crystal & system & method & remark & result \\
\hline
the aqueous oxidation of the Si-Si bond of Si(SiH3)2(OH)-SiH3 (a cluster model of silicon) by HO2⁻ & 1 further explicit water, etchant at 1 mol/L, multistep oxidation & LC-ωPBE-D3(BJ)/SMD//B3LYP-D4 & this method missed its lab check; with so few waters the separated reactants lie too high, so the etchant seems too reactive & activation free energy at 25 °C (largest rise from the reactants or any earlier minimum) 29.6 kJ/mol; common logarithm of the transition-state theory (TST) rate per bond per second in 1 molar etchant at 25 °C 7.6 \\
aqueous cleavage of the Hf-O bond of Hf(OH)3-OZr(OH)3 (a cluster model of doped or mixed HfO2) by F⁻ & 3 additional explicit waters, etchant concentration 1 mol L⁻¹, via initial coordination of the entering ligand to the metal, not the lowest route located & r²SCAN-D4/SMD//B3LYP-D4 & this method missed its lab check; the metal has fewer neighbors than in many solids, so may react far more easily than its film; the metal may hold too few waters; ωB97M-V's barriers on metals are below measured ones; forms with a further bridge, which can be much lower, were left out & activation free energy at 25 °C (largest rise from the reactants or any earlier minimum) 56.9 kJ/mol \\
Si–O bond cleavage in SiF3-OSiH3 (SiO2 cluster model) by HO2⁻ in aqueous solution with the anion's O–O bond left intact & explicit solvation by 3 further H2O, 1 mol dm⁻³ etchant, by an associative mechanism & PBE0-D3(BJ)/SMD//B3LYP-D4 & this method missed its lab check & Gibbs free energy barrier at 25 °C (largest rise from the reactants or any preceding minimum, including off-path minima) 59.7 kJ/mol; common logarithm of the transition-state theory (TST) rate per bond per second in 1 molar etchant at 25 °C 2.3 \\
Si–Si bond rupture on H₂O attack in aqueous medium (silicon represented by the cluster Si(OH)F2–SiH3) & associative reaction in pure water with 3 more waters included explicitly, alternative to the lowest route found & DLPNO-CCSD(T)/CBS//B3LYP-D4 plus ωB97M-V/SMD solvation & this method missed its lab check & activation free energy at 25 °C (largest rise from the reactants or any earlier minimum) 112.4 kJ/mol \\
Ge–Ge bond oxidation in GeH2(GeH3)-GeH3 (a germanium cluster model) by H2O2 in aqueous solution & one-step oxidation, [etchant] = 1 M, 3 extra explicit H2O & ωB97M-V/SMD//B3LYP-D4 & this method missed its lab check; B3LYP-D4 and ωB97M-V disagree, so the saddle may be misplaced; probably too high, as this functional overestimates saddles with a long O-O bond; ωB97M-V's barriers for Ge and SiGe are far above those from measured etch rates & activation free energy at 25 °C (largest rise from the reactants or any earlier minimum) 179.5 kJ/mol; common logarithm of the transition-state theory (TST) rate per bond per second in 1 molar etchant at 25 °C -18.7; log k_2 (Eyring, per bond, k_2 in M⁻¹ s⁻¹, 25 °C, infinite dilution) -18.7 \\
reaction of H3O⁺(aq) with the low-k SiOCH model cluster Si(CH3)(OH)2-OSi(OH)3 that hydrolyzes the Si–O bond & explicit solvation by 3 further H2O, 1 mol dm⁻³ etchant, by an associative mechanism & LC-ωPBE-D3(BJ)/SMD//B3LYP-D4 & this method missed its lab check; probably too high, as the hydronium must stay beside the bond & activation free energy at 25 °C (largest rise from the reactants or any earlier minimum) 102.7 kJ/mol; common logarithm of the transition-state theory (TST) rate per bond per second in 1 molar etchant at 25 °C -5.2 \\
water attack on cluster-modeled SiGe (GeH2(SiH3)-SiH3) with Ge-Si bond rupture in aqueous solution & 3 additional explicit water molecules, pure water, direct pathway without an adduct, not the lowest path found & PBE0-D3(BJ)/SMD//B3LYP-D4 & this method missed its lab check; ωB97M-V's barriers for Ge and SiGe are far above those from measured etch rates & activation free energy at 25 °C (largest rise from the reactants or any earlier minimum) 187.2 kJ/mol \\
aqueous cleavage of the Ge-N bond of Ge(OH)3-NHGeH3 (a cluster model of germanium oxynitride) by HF & explicit solvation by 3 further H2O, 1 mol dm⁻³ etchant, by an associative mechanism & PBE0-D3(BJ)/SMD//B3LYP-D4 & this method missed its lab check & activation free energy at 25 °C (largest rise from the reactants or any earlier minimum) 38.2 kJ/mol; common logarithm of the transition-state theory (TST) rate per bond per second in 1 molar etchant at 25 °C 6.1 \\